| Compound | Space group | Case | Method | Remark | Result | measured |
|---|---|---|---|---|---|---|
| 1T-tantalum(IV) sulfide | - | ultrathin sheet, 2-layer-thick film | DFT (LDA) | - | near-Fermi-level density of states (DOS, window half-width ≈ 0.2 eV) 0.482 states/eV per atom | - |
| cubic titanium monocarbide | - | Hf-for-Ti substitution (Hf_Ti), 1 in every 16 substituted | DFT-PBE | doubtful: it includes the strain energy of another functional's geometry | ΔE_sub 0.15 eV | - |
| Hf2TaNbC4 (hafnium tantalum niobium carbide) | P2/m, No. 10 | neutral Hf antisite on the Nb site (Hf_Nb), 32-atom cell, chemical potentials of the pure elements | DFT-PBE | - | formation energy E_f -0.78 eV | - |
| wurtzite boron phosphide | P63mc, No. 186 | (10-10) face, 16.6 Å thin film | DFT-PBE | - | mean nearest-neighbour (NN) spacing 1.935 Å; film thickness measured between the outermost atomic centers 14.79 Å; shortest nearest-neighbor distance 1.830 Å | - |
| Hf2ZrMoPb2 intermetallic | Immm, No. 71 | - | PET-MAD-S 1.6 (machine-learned potential) | doubtful: it relaxed to a cell whose proportions differ from the given one's by over 8% | Hill shear modulus 39.30 GPa; Hill Young's modulus EH 104.6 GPa | - |
| Si3C | Imm2, No. 44 | - | PET-OMat-S (machine-learned potential) | - | aggregate shear-wave velocity VS 5.395 km/s; Debye temperature from elastic constants 722.4 K | - |
| W2Mo2S7Te | P3m1 | N substituting for S (site 5 of 7), 1 in 21 | r2SCAN+D3(BJ) | - | cell length a 3.202 Å; cell parameter along the c axis 25.04 Å; mean dopant–neighbour distance over the 3 closest atoms 2.013 Å; atomic volume change ΔΩ/Ω0 -1.051 % | - |
| manganese aluminum germanide (MnAlGe) | - | (100)-oriented film, ~10 Å thick, outermost Mn replaced by Na | vdW-DF2 | - | net magnetization 0.45 μB per atom | - |
| Ga3TeSe2 | - | ultrathin sheet | DFT-r2SCAN | - | alloy formation energy referenced to the corresponding GaTe and GaSe sheets 9.951 meV per atom | - |
| ZrSnS4 (zirconium tin sulfide) | P2/m, No. 10 | ultrathin sheet, 1L nanosheet | r2SCANh | - | ionization potential (IP) 7.24 eV | - |
| CdZn4S4Se | R3m, No. 160 | - | DFT-PBE | - | hole effective mass (harmonic mean over directions) 0.343 m_0 | - |
| PtPd2Ni3Si3 | Amm2 | - | MACE-MPA-0 (machine-learned potential) | - | bulk modulus K 181 GPa | - |
| Hg2ZnSeTe2 | I-4m2, No. 119 | - | SevenNet-0+D3(BJ) (machine-learned potential) | - | enthalpy of formation -0.22 eV/atom | - |
| BST50 (BaSrTi2O6) | R3m, No. 160 | neutral Ti vacancy defect (v_Ti) (site 1 of 2), 40-atom cell, chemical potentials of the pure elements | DFT-PBEsol | - | formation energy E_f 14.99 eV | - |
| Sn | I4/mmm | - | DFT-HSE06 | - | calculated electronic band gap 0.00 eV | Sn (α (gray tin)): band gap 0.0 eV |
| Ba3SrF4Cl4 | I4mm | - | DFT-PBE | - | longitudinal wave velocity of the polycrystalline aggregate 3.924 km/s; aggregate shear-wave velocity VS 2.057 km/s; Debye temperature from elastic constants 240.5 K | - |